Computed values

compound & space group & system & theory & remark & result \\
\hline
second intermediate in the aqueous cleavage of the Ge-O bond of Ge(OH)3-OSiH3 (a cluster model of SiGe's oxide) by HF & - & 6 further explicit waters, etchant at 1 mol/L, associative path; at this point: adduct & ωB97M-V/SMD//B3LYP-D4 & - & WBI of the Ge–O bond to the leaving group 0.39; IAO charge on the central Ge atom 1.78 e; IAO charge q(O) of the leaving atom -0.86 e; Wiberg bond order of the new Ge–F bond 0.52 \\
AlTiN₂ & I4₁/amd & interstitial helium diffusion, at the highest saddle for diffusion along [001], He next to 2 Al and 2 Ti and 3 N & DFT (r2SCAN) & - & shortest helium-aluminum distance 1.70 angstrom; shortest helium-titanium distance 1.83 angstrom; shortest helium-nitrogen distance 1.83 angstrom; distance from He to the nearest ideal Al lattice site 1.40 angstrom; He jump distance 1.23 angstrom \\
pristine monoclinic HfO₂(001) & - & Cl atom (bonded to Zr) of intact adsorbed ZrCl4, coverage 0.95 per nm² & r2SCAN on r2SCAN+rVV10 geometries & the surface is metastable, as it has a lower form; partly dissociated, with a bond stretched by over 18%; a bond of the surface opens & atoms-in-molecules (AIM) charge on Cl in the ground state -0.62 e; Bader atomic charge q(Cl) in the core-hole final state, hole charge counted 0.09 e; change in adsorbate Bader electron population from the ground state to the core-hole state (overestimates electron transfer) 0.27 \\
MgZnO₂ in space group Pmc2₁ doped to 2.6×10²¹ cm⁻³ with Ge on the Zn sublattice (12.5% of sites) & - & ordered alloy, periodic array of neutral dopants, at the undoped r2SCAN lattice, lowest competing form, site symmetry m & DFT (r2SCAN) & not checked against measurements & energy relative to the preferred form with site symmetry m 0.14 eV; average distance from Ge to its nearest neighbors 2.226 angstrom; shortest nearest-neighbour bond length at the germanium atom 1.908 angstrom; length of the longest bond between germanium and its nearest neighbours 3.168 angstrom; Ge off-centering distance 0.12 angstrom \\